Computed values

[HSE06 on r²SCAN geometries] amorphous In2O3, O atom (bonded to 4 In; to 3 In without the defect; 2.86 Å from the defect) at interstitial H (charge -1; as H on metal; nearest metals In at 1.9 Å, In at 2.0 Å, In at 2.8 Å, In at 2.8 Å and In at 3.3 Å) (remark: such values missed their lab check; a learned potential made the glass; usually not the lowest form at this charge): ¹⁷O quadrupole coupling constant (C_Q) = -3.94 MHz
[LAK on r²SCAN geometries] amorphous InGaZnO_x (In/Ga/Zn molar ratio 2/1/3), O atom (bonded to 1 In, 1 Ga and 2 Zn; to 1 Ga and 2 Zn without the defect; 3.71 Å from the defect) at an O vacancy (charge +2; the missing O was bonded to 1 In, 1 Ga and 2 Zn; nearest metals Zn at 1.8 Å, In at 2.1 Å, Zn at 2.5 Å, Ga at 2.7 Å and Zn at 3.1 Å) (remark: such values missed their lab check; a learned potential made the glass; includes a lasting rearrangement of the glass): ¹⁷O quadrupole coupling constant (C_Q) = -1.88 MHz
[LAK on r²SCAN geometries] amorphous InGaZnO_x (In/Ga/Zn molar ratio 5/1/6), O atom (bonded to 2 In and 1 Ga at 1.85 to 2.25 Å), defect-free, melt-quenched sample 1 (remark: such values missed their lab check; a learned potential made the glass): ¹⁷O quadrupole coupling constant (C_Q) = 4.32 MHz
[LAK on r²SCAN geometries] amorphous InGaZnO_x (In/Ga/Zn molar ratio 3/1/1), O atom (bonded to 3 In and 1 Zn at 2.00 to 2.29 Å), defect-free, melt-quenched sample 2 (remark: such values missed their lab check; a learned potential made the glass): ¹⁷O quadrupole coupling constant (C_Q) = -1.94 MHz